Calculated properties

Q: What does mBJ give for ScInGa2O6 (P-3m1) (remark: doubtful)?
A: The hole mass (harmonic mean over directions) is 3.323 m_e.

Q: What does PBE give for SnS2 (stannic sulfide) (#227) (+0.8% uniaxial strain along [111])?
A: The hole mass (harmonic mean over directions) is 0.824 m_e.

Task: estimate the LDA (VWN) result for AlInN2 (#156).
Answer: hole mass (harmonic mean over directions) 0.384 m_e

Q: What does PBE+D3(BJ) give for Se3As2S11 (#2) (+1.6% uniaxial strain along [001], other dimensions held) (remark: doubtful)?
A: The hole mass (harmonic mean over directions) is 1.795 m_e.

Task: estimate the PBE result for TaPb2ScO6 (#38).
Answer: hole mass (harmonic mean over directions) 0.630 m_e

Q: What does optB88-vdW give for alpha-tellurium(IV) oxide?
A: The hole mass (harmonic mean over directions) is 1.748 m_e.

Task: estimate the r2SCAN result for H4MnO2BrCl (Cm) (+1% uniaxial strain along [010]) (remark: doubtful).
Answer: hole mass (harmonic mean over directions) 1.859 m_e

Task: estimate the PBE result for Pb2Na2Cl3I3 (#115) (at 1 GPa).
Answer: hole mass (harmonic mean over directions) 0.582 m_e